a free-standing (100) film of 6 cation layers cut from polar orthorhombic (Pca21) ZrO2, polar axis c, with 4 H2O taken up on each face per 26 Å² cell by PBEsol on r²SCAN+rVV10 geometries (remark: the same calculation in r2SCAN+rVV10 missed its lab check) => surface energy per unit area (mean of both faces, relative to the crystal and free H2O at 0 K) -1.07 J m⁻², ΔE_ads per H2O vs. the bare slab (exothermic if negative) -1.014 eV
a free-standing (110) film of 12 cation layers cut from polar orthorhombic (Pca21) HfO2, polar axis c, bare by one-shot HSE06 on r²SCAN+rVV10 orbitals and geometries (remark: not checked against measurements) => surface energy per unit area (mean of both faces) 1.67 J m⁻², E_rel (reference: bulk monoclinic P21/c) 389.4 meV per cation, energy of the uncleaved crystal above the bulk monoclinic phase (space group P21/c) 71.9 meV per cation
free-standing Hf0.5Zr0.5O2 slab (parent phase: monoclinic P21/c, orientation: (100), cation layers: 6), alternating Hf and Zr planes, 2 O replaced by NH per 27 Å² cell on each surface by one-shot HSE06 on r²SCAN+rVV10 orbitals and geometries (remark: not checked against measurements) => surface energy per unit area (mean of both faces, relative to the crystal and free NH3 and H2O at 0 K) 2.65 J m⁻², ΔE vs. bulk m-phase (P21/c) and free NH3 and H2O at 0 K 756.2 meV per cation, E_sub per O replaced by NH (referenced to the clean slab, NH3 consumed, H2O formed, negative if favored) 0.798 eV
VSi2 in P6222, (10-13) surface, outer planes as cut: Si/Si2/V/Si2 at depths of 0.0/0.3/0.6/0.9 Å by optB88-vdW//rev-vdW-DF2 (remark: not checked against measurements) => surface energy per unit area (at mid-range chemical potentials) 2.13 J m⁻²
TiSi2 (titanium disilicide) in Fddd, orthorhombic, (1 1 0)-oriented surface, outer planes as cut: Ti2/Si2/Si2/Ti2 at depths of 0.0/0.7/1.4/2.1 Å, axes: 4.8 × 8.3 × 8.5 Å by rev-vdW-DF2 (remark: not checked against measurements) => surface energy per unit area (at mid-range chemical potentials) 2.77 J m⁻², surface energy per unit area (Si-poor limit) 2.74 J m⁻², surface energy per unit area (Si-rich limit) 2.81 J m⁻²
NiSi2 (nickel disilicide), (2 2 3)-oriented surface, structure: fluorite (C1), reconstruction: none, vicinal to: (111), terrace termination: full Si-Ni-Si layer, edge termination: third lowest in PBEsol energy at mid-range μ, least coordinated atom: Ni (CN 4), Si deficiency relative to bulk and terraces: 1 per period by LDA on rescaled PBEsol geometries (remark: not checked against measurements) => surface energy per unit area (chemical potentials midway between the pure elements' limits) 1.56 J m⁻²